Calculated properties

When the reaction Mo(N(CH3)2)4* + H* → Mo(N(CH3)2)3* + HN(CH3)2* on Si-terminated tetragonal MoSi2(112) is calculated with rev-vdW-DF2 (remark: this method puts whole depositions too far uphill), the reaction energy with each species adsorbed separately is -2.04 eV. We ran RPBE//rev-vdW-DF2 on the reaction Mo(N(CH3)2)3(NH)* → Mo(N(CH3)2)2(NH)* + N(CH3)2* on Mo/N-terminated β-Mo2N(001) (remark: this method puts whole depositions too far uphill) and found that its reaction energy with each species adsorbed separately is 0.30 eV. When the dissociation of adsorbed N2O into adsorbed NO and N on PF3-precovered Rh(111) (3.0 PF3 per nm²) (surface cell area 1.01 nm²) is calculated with r2SCAN+rVV10//rev-vdW-DF2 (remark: not checked against measurements; the slab's lower magnetic state isn't used), the reaction energy with each species adsorbed separately is -2.13 eV. We ran rev-vdW-DF2 on the reaction HCOOH* → HCOO* + H* on Ir(111) precovered with 7.8 Cl per nm² (1.03 nm² cell) (remark: not checked against measurements; the search may have missed a lower arrangement of the layer) and found that its reaction energy with each species adsorbed separately is 0.14 eV. When the reaction H* + H* → H2(g) (recombinative desorption) at two top atoms that face each other across a trough (In-H and Sb-H) on otherwise clean InSb(110) surface (1.80 nm² surface cell) is calculated with RPBE//r2SCAN+rVV10 (remark: not checked against measurements), the energy of reaction to the separated products is -0.85 eV, the ΔE(ads. products), pre-desorption reaction energy is -0.82 eV and the desorption energy of the gaseous product is -0.03 eV. We ran RPBE//r2SCAN+rVV10 on the etch step F(g) → F (on its neighbour Si), with the surface's Si-Si parted (the first reaction of F• near the C-Si back bond of (*Si)CF3; once the site has reacted with 2 F2; C in place of the reacting Si atom) on (2×1)-reconstructed Si(100) carrying one F on every dimer atom (1.18 nm² surface cell) (remark: not checked against measurements) and found that its reaction energy from the separated reactants to the product is -3.11 eV. When the dissociation of adsorbed CH3CH2OH into adsorbed CH2CH2OH and H on CO-precovered Ru(0001) (9.8 CO per nm²) (surface cell area 1.02 nm²) is calculated with RPBE//rev-vdW-DF2 (remark: not checked against measurements), the reaction energy with each species adsorbed separately is 0.76 eV. We ran optB88-vdW//rev-vdW-DF2 on loss of the last ligand from Al(N(CH3)3)* to form Al* and N(CH3)3* on Pt(111) (remark: this method puts whole depositions too far uphill) and found that its reaction energy with each species adsorbed separately is 0.61 eV. When the reaction Al(C2H5)3* + ZrF4* → Al(C2H5)3F* + ZrF3* on Al-terminated D023-ZrAl3(110) is calculated with optB88-vdW//rev-vdW-DF2 (remark: this method puts whole depositions too far uphill), the reaction energy with each species adsorbed separately is 0.60 eV. We ran optB88-vdW//rev-vdW-DF2 on the reaction AlCpCl* → Al(Cp)* + Cl* on Al-terminated NiAl(100) (remark: this method puts whole depositions too far uphill; an adsorbate's ring lies on the surface, and has nearly left its metal) and found that its reaction energy with each species adsorbed separately is -0.11 eV. When the etch step *Ni + *I → NiI(g) (the Ni is an adatom, and takes I from the terrace) on (111) surface of nickel carrying 1.2 I per nm² on the terrace (0.83 nm² surface cell) is calculated with rev-vdW-DF2//r2SCAN+rVV10 (remark: not checked against measurements), the reaction energy with the adsorbed products as the final state is 0.00 eV and the reaction energy to the adsorbed product in its most stable configuration found is -0.11 eV. When the reaction Sn-O + HF → Sn-F + H-O of one molecule with one Sn-O bond in ZnSnO3 glass (attack at Sn 5-fold coordinated by O, leaving O 3-fold coordinated by Sn at 114° and 144° to the reacting bond, one 2.03 Å bond chosen for low product energy) is calculated with rev-vdW-DF2 on r2SCAN+rVV10 geometries (remark: the same calculation in r2SCAN+rVV10 missed its lab check on reaction energies; a learned potential made the glass; other bonds change too; the search is unsure in glasses with a metal; the molecule splits at another bond first; the attacked bond doesn't fully break), the overall reaction energy from the free gas molecule and guest-free glass to the product (negative if downhill) is -0.70 eV. When the decomposition of chemisorbed or physisorbed Ti(CH3)Cl to surface-bound Ti(CH3) and Cl on Si/Ti-terminated Ti5Si3(0001) is calculated with optB88-vdW//rev-vdW-DF2 (remark: this method puts whole depositions too far uphill; the program warned about an electronic state), the reaction energy with each species adsorbed separately is -0.39 eV. We ran HSE06-D3(BJ)//r2SCAN+rVV10 with a ωB97M-V cluster correction on the etch step (*O)SnF3 + H2O(g) → *OH + SnF3(OH)(g) (H2O breaking the last Sn-O back bond; once the site has reacted with 2 HF; Sn in place of the reacting Si atom; the site also has a dative bond to *OH) on SiO2(101) surface in the α-cristobalite phase with a silanol number of 4.9 OH/nm² (single silanols) (1.63 nm² surface cell) (remark: not checked against measurements; other bonds change too) and found that its ΔE_rxn with reactants and products at infinite separation is 1.47 eV and its reaction energy from separated reactants to adsorbed products is -0.27 eV. We ran optB88-vdW//rev-vdW-DF2 on the reaction MoO2(acac)2* → MoO(acac)2* + O* on Mo(321) (acac: acetylacetonate) (remark: this method puts whole depositions too far uphill) and found that its reaction energy with each species adsorbed separately is -1.26 eV. When H loss from SiH2I2* to form SiHI2* and H* on the Si-terminated (111) facet of C54-type TiSi2 already bearing 5.9 I adatoms per nm² (surface cell area 1.36 nm²) is calculated with r2SCAN+rVV10//rev-vdW-DF2 (remark: not checked against measurements; the surface itself rearranges; the layer rearranges into a higher form than its reference, and a lower one may exist; the layer has a lower arrangement that the search missed), the reaction energy with each species adsorbed separately is 0.18 eV. We ran rev-vdW-DF2 on the reaction AlH(Me-amd)* → Al(Me-amd)* + H* on Al/Ru-terminated RuAl(110) (Me-amd: N,N'-dimethylacetamidinate) (remark: this method puts whole depositions too far uphill) and found that its reaction energy with each species adsorbed separately is 0.15 eV. When the reaction Si-O + CH3OH → Si-OCH3 + H-O of one molecule with one Si-O bond in La2Si2O7 glass (at one 1.62 Å bond between the attacked Si (bonded to 4 O) and the leaving O (bonded to 1 Si and 2 La, at 85° and 125° to the bond), selected for its low transition state) is calculated with rev-vdW-DF2 on r2SCAN+rVV10 geometries (remark: the same calculation in r2SCAN+rVV10 missed its lab check on reaction energies; a learned potential made the glass; other bonds change too; the search is unsure in glasses with a metal), the overall reaction energy from the free gas molecule and guest-free glass to the product (negative if downhill) is -0.47 eV. We ran RPBE//r2SCAN+rVV10 on the etch step (*N)2SiF2 + HCl(g) → (*N)SiClF2 + *NH (HCl breaking the Si-N back bond; once the site has reacted with 1 HF; the site also has a dative bond to *NH2) on β-Si3N4(0001) with 6.0 NH2 and 6.0 NH per nm² (1.50 nm² cell) (remark: not checked against measurements) and found that its reaction energy from the separated reactants to the product is 0.71 eV. We ran r2SCAN+rVV10 on the etch step *Zn + *SH + HF(g) + HF(g) → *Zn-F + HF(g) + H2S(g) (HF turning SH into H2S, with a second HF as the proton's relay) on zinc-blende ZnS(110) with one H2S per top Zn, two thirds intact and one third split into SH and H (1.22 nm² surface cell) (remark: not checked against measurements; other bonds change too; the reference surface relaxed to a lower form) and found that its ΔE (separated reactants → separated products) is 0.89 eV. When the reaction Al(CH3)I2* → AlI2* + CH3* on Al/Cu-terminated η2-CuAl(001) (axes b < c < a) is calculated with optB88-vdW//rev-vdW-DF2 (remark: this method puts whole depositions too far uphill), the reaction energy with each species adsorbed separately is 0.18 eV. We ran r2SCAN on r2SCAN+rVV10 geometries on the reaction Si-O + CH3OH → Si-OCH3 + H-O of one molecule with one Si-O bond in Si2N2O glass (attack at Si bearing 3 O and 1 N, leaving O 2-fold coordinated by Si with a 120° bond angle, one 1.63 Å bond chosen for low TS and product energies) (remark: the same calculation in r2SCAN+rVV10 missed its lab check on reaction energies; a learned potential made the glass; the attacked bond doesn't fully break) and found that its overall reaction energy from the free gas molecule and guest-free glass to the product (negative if downhill) is -0.18 eV. We ran optB88-vdW//rev-vdW-DF2 on the reaction Al(N(CH3)2)2(iPr-amd)* → Al(N(CH3)2)2* + iPr-amd* on Al-terminated Ni2Al3(10-11) (iPr-amd: N,N'-diisopropylacetamidinate) (remark: this method puts whole depositions too far uphill) and found that its reaction energy with each species adsorbed separately is -0.77 eV. When H elimination from adsorbed SiH2I2 to adsorbed SiHI2 on Si-terminated IrSi(011) (lattice axes b < a < c) carrying 5.1 F/nm² (surface cell area 1.57 nm²) is calculated with optB88-vdW//rev-vdW-DF2 (remark: not checked against measurements; it may split as it lands), the reaction energy with each species adsorbed separately is -1.45 eV.